DFT results

According to PBE, Cr2O3 in R-3c (at 2.5 GPa) has a magnetic moment of 0.00 μ_B/atom.
At the AM05 level, Ni<sub>5</sub>Co<sub>4</sub>Fe<sub>2</sub>Mn in Pmmm, no. 47 (8 GPa) shows a magnetic moment of 1.27 μ_B/atom.
According to BLYP, HfTi<sub>2</sub>SrO<sub>6</sub> in R32, no. 155 has a magnetic moment of 0.15 μ_B/atom.
At the LDA level, NiCo<sub>2</sub>Fe in P4/mmm, no. 123 (-2% axial strain in the [100] direction) shows a magnetic moment of 1.47 μ_B/atom.
At the HSE06 level, ZnCuO<sub>2</sub> in R-3m, no. 166 (12 GPa) shows a magnetic moment of 0.25 μ_B/atom.
At the WC level, Fe<sub>8</sub>TaHf<sub>3</sub> in P3m1, no. 156 shows a magnetic moment of 0.94 μ_B/atom.
According to mBJ, MnGeO3 in R3c (remark: not the ground state) has a magnetic moment of 1.00 μ_B/atom.
According to PBE+U, Fe<sub>4</sub>PbBaO<sub>8</sub> in Imm2, no. 44 has a magnetic moment of 0.00 μ_B/atom.
At the r2SCAN level, MnPtLi<sub>2</sub>F<sub>7</sub> in Imma, no. 74 shows a magnetic moment of 0.43 μ_B/atom.
According to rSCAN, V<sub>3</sub>TiO<sub>8</sub> in Cm, no. 8 has a magnetic moment of 0.25 μ_B/atom.
At the WC level, CrTa<sub>2</sub>C<sub>2</sub> in R-3m, no. 166 shows a magnetic moment of 0.27 μ_B/atom.
According to WC, ferrosoferric oxide in F-43m, no. 216 has a magnetic moment of 1.26 μ_B/atom. In the lab, Fe3O4 (magnetite) shows a saturation moment per atom of 0.586 μB (extrapolated to 0 K).